Calculated properties

Crystal & Case & Functional & Remark & ΔE vs. 0.75 CaTiO$_3$ (perovskite) + 0.25 KNbO$_3$ (perovskite) [meV per formula unit] \\
\hline
potassium- and Nb-codoped perovskite CaTiO$_3$ (2 K for Ca, 2 Nb for Ti, 8 f.u.) & one quasi-random cell, stress-free & LDA & not checked against measurements; the perovskite cell's tilts and polarity may come from its cation order & 117.5 \\